{"formula": "Cu3Au-type SnNi3", "case": "As replacing Sn, on 1 of 8 sublattice sites", "xc": "r2SCAN", "a-axis length [Å]": 3.675, "mean distance between the dopant and its 12 nearest neighbours [Å]": 2.545, "lattice volume change on a per-atom basis [%]": -1.382}
{"formula": "intermetallic V2Al3 (110) surface", "sg": "P4/m", "case": "8.5 Å thick film", "xc": "PBEsol", "electronic density of states near the Fermi level (within about 0.2 eV) [states/eV per atom]": 0.805}
{"formula": "La6InSn2", "sg": "P-62m", "xc": "SG4", "electronic density of states near the Fermi level (within about 0.2 eV) [states/eV per atom]": 1.462}
{"formula": "CaV2O6 (calcium metavanadate)", "sg": "C2/m", "case": "Te replacing vanadium, 25% Te doping", "xc": "HSE06", "calculated largest energy gap near the Fermi level [eV]": 2.539, "calculated energy of the lowest unoccupied state relative to the highest occupied state [eV]": 1.122, "total spin moment ms of the cell [μB]": 1, "maximum local spin moment [μB]": 0.213}
{"formula": "Li3VOF5", "sg": "P1", "case": "neutral F vacancy (site 3 of 5), 30-atom cell", "xc": "PBEsol", "mean outward displacement of first-shell atoms from the defect site [Å]": 0.206, "largest atomic shift in the host crystal [Å]": 1.716}
{"formula": "Y3NO3", "sg": "R-3m", "case": "neutral O vacancy, 28-atom cell, from the pure elements", "xc": "r2SCAN", "E_f [eV]": 7.1}
{"formula": "Fe7Co2", "sg": "P-3m1", "case": "Au substituting for Fe (next to 4 Co and 4 Fe), 1 in 28", "xc": "SevenNet-l3i5 (machine-learned potential)", "ΔE_sub [eV]": 0.2}
{"formula": "Sr4GeSeI2", "sg": "P2/m", "case": "neutral I vacancy (site 2 of 2), 32-atom cell, from the pure elements", "xc": "PBEsol", "E_f [eV]": 3.7}
{"formula": "intermetallic IrAl3 (0001) surface", "sg": "P6_3/mmc", "case": "15.5 Å thick film", "xc": "HSE06", "work function φ [eV]": 3.7}
{"formula": "intermetallic Sc4NiCu2Ga", "sg": "R-3m", "case": "neutral vacant Ga site, supercell of 32 atoms", "xc": "HSE06", "electronic density of states near the Fermi level (within about 0.4 eV) [states/eV per atom]": 0.501}
{"formula": "Ge4SSe3", "case": "Te replacing Se (site 1 of 2) in a sheet, 8.33% Te doping", "xc": "HSE06", "calculated largest energy gap near the Fermi level [eV]": 1.495, "calculated energy of the lowest unoccupied state relative to the highest occupied state [eV]": 1.495}
{"formula": "Ca3PbH2", "sg": "Cmcm", "case": "(110) surface, 20.8 Å film", "xc": "r2SCAN", "conduction band minimum below the vacuum level [eV]": 2.7}